a free-standing (101) film of 6 cation layers cut from anatase (I41/amd) TiO2, 2×1 cell, bare, doped with 1 Ba for Ti and 1 O vacancy per 39 Å² cell, dopants in the outermost cation layer
functional: r2SCAN+rVV10
remark: this method missed its lab check
E_seg of Ba referenced to the middle of the film, negative = favorable: -1.687 eV per Ba

beta-Ga2O3 (C2/m), calcium–vacancy defect pair (CaGa–VGa), first Ga site 4-coordinate by O, mean 1.84 Å, second Ga site 6-coordinate by O, mean 2.00 Å, spin-only moments 1 μB (charge -1) and 0 μB (charge -2)
functional: HSE
remark: one charge is never the lowest (negative U); the host also self-traps holes; such energies were too low in their lab check
vertical emission energy for radiative capture of a hole by the defect in charge state -2: 0.91 eV
vertical optical ionization energy, hole to the valence band, initial charge state -1: 4.19 eV